First-principles data

formula & case & functional & remark & isotropic ¹⁷O hyperfine coupling [MHz] & principal ¹⁷O hyperfine value (smallest in size) [MHz] & principal ¹⁷O hyperfine value (middle in size) [MHz] & principal ¹⁷O hyperfine value (largest in size) [MHz] \\
\hline
a-InZnO (In:Zn = 1:3) & O atom (neighbours Zn at 1.97 Å (which has 4 O), Zn at 2.07 Å (5 O), In at 2.17 Å (6 O), In at 2.24 Å (6 O); H at 2.12 Å; 2.12 Å from the defect) at interstitial H (charge 0; as H on metal; nearest metals Zn at 1.7 Å, Zn at 2.1 Å, Zn at 2.8 Å, Zn at 3.0 Å and Zn at 3.1 Å) & HSE06 on r2SCAN geometries & a learned potential made the glass; the structure isn't a minimum in HSE06; this form is never the stable one in HSE06 & -56.0 & -36.0 & -37.0 & -95.0 \\
amorphous mixed oxide of indium, gallium and zinc in the atomic proportions 4:1:1 & O atom (neighbours Ga at 1.86 Å (which has 4 O), Zn at 2.14 Å (5 O), In at 2.24 Å (5 O), In at 2.27 Å (5 O); 3.03 Å from the defect) at an O vacancy (charge +1; the missing O was bonded to 3 In; nearest metals In at 1.8 Å, In at 2.3 Å, In at 2.7 Å, In at 3.8 Å and In at 3.9 Å) & HSE06 on r2SCAN geometries & not checked against measurements; a learned potential made the glass; it may ionize in a larger cell; this form is never the stable one in HSE06 & -91.0 & -79.0 & -80.0 & -115 \\
amorphous In-Ga-Zn oxide (In:Ga:Zn = 3:1:1) & O atom (neighbours In at 2.10 Å (which has 4 O), In at 2.24 Å (6 O), In at 2.44 Å (6 O), In at 2.46 Å (6 O); 3.37 Å from the defect) at an O vacancy (charge +1; the missing O was bonded to 4 In; nearest metals In at 2.1 Å, In at 2.2 Å, In at 2.6 Å, In at 2.6 Å and In at 3.7 Å) & LAK on r2SCAN geometries & not checked against measurements; a learned potential made the glass; the structure isn't a minimum in HSE06; it may ionize in a larger cell; this form is never the stable one in HSE06 & -39.9 & -30.3 & -30.5 & -58.8 \\
a-InZnO (In:Zn = 1:2) & O atom (neighbours Zn at 1.98 Å (which has 4 O), Zn at 2.01 Å (4 O), In at 2.15 Å (5 O), In at 2.33 Å (4 O); 3.18 Å from the defect) at an O vacancy (charge +1; the missing O was bonded to 1 In and 3 Zn; nearest metals Zn at 1.9 Å, Zn at 2.5 Å, In at 2.5 Å, Zn at 2.7 Å and Zn at 3.0 Å) & LAK on r2SCAN geometries & not checked against measurements; a learned potential made the glass; this form is never the stable one in HSE06 & -86.0 & -69.0 & -69.0 & -120 \\
amorphous Ga-Zn oxide (Ga:Zn = 1:5) & O atom (neighbours Ga at 1.87 Å (which has 3 O), Zn at 2.04 Å (4 O), Zn at 2.04 Å (4 O), Zn at 2.14 Å (4 O); 3.43 Å from the defect) at an O vacancy (charge +1; the missing O was bonded to 1 Ga and 3 Zn; nearest metals Ga at 1.7 Å, Zn at 1.8 Å, Zn at 2.8 Å, Zn at 2.8 Å and Zn at 3.1 Å) & HSE06 on r2SCAN geometries & not checked against measurements; a learned potential made the glass; this form is never the stable one in HSE06 & -37.0 & -26.2 & -26.5 & -58.3 \\
amorphous In-Ga-Zn oxide (In:Ga:Zn = 1:1:2) & O atom (neighbours Zn at 1.86 Å (which has 3 O), Ga at 1.87 Å (4 O), In at 2.27 Å (6 O); 3.2 Å from the defect) at an O vacancy (charge +1; the missing O was bonded to 1 In, 1 Ga and 2 Zn; nearest metals In at 1.8 Å, Zn at 2.4 Å, Zn at 2.4 Å, Ga at 2.7 Å and Zn at 3.4 Å) & r²SCAN & not checked against measurements; a learned potential made the glass; this form is never the stable one in HSE06 & -15.5 & -4.1 & -4.3 & -38.0 \\
amorphous InGaZnO$_4$ generated with a cooling rate of 270 K/ps & O atom (neighbours Zn at 1.88 Å (which has 3 O), In at 2.04 Å (3 O), In at 2.08 Å (5 O); 2.81 Å from the defect) at an O vacancy holding one H (charge 0; as H on metal; the missing O was bonded to 1 In, 1 Ga and 2 Zn; nearest metals Ga at 1.9 Å, Zn at 2.4 Å, Zn at 2.5 Å, In at 2.9 Å and Ga at 3.4 Å) & r²SCAN & not checked against measurements; a learned potential made the glass; this form is never the stable one in HSE06 & -30.8 & -20.6 & -21.0 & -50.9 \\
a-GaZnO (Ga:Zn = 1:1) & O atom (neighbours Ga at 1.89 Å (which has 3 O), Zn at 1.99 Å (4 O), Zn at 1.99 Å (4 O), Zn at 2.11 Å (4 O); 3.16 Å from the defect) at an O vacancy holding one H (charge 0; as H on metal; the missing O was bonded to 2 Ga and 1 Zn; nearest metals Ga at 1.9 Å, Ga at 1.9 Å, Zn at 2.0 Å, Ga at 3.6 Å and Ga at 3.6 Å) & r²SCAN & not checked against measurements; a learned potential made the glass; it may ionize in a larger cell; this form is never the stable one in HSE06 & -81.0 & -72.7 & -72.9 & -97.5 \\